{"compound": "ScAlO₃ (scandium aluminate)", "space_group": "No. 155", "method": "GGA-PBEsol", "lattice constant a [Å]": 5.068, "cell parameter along the c axis [Å]": 13.57}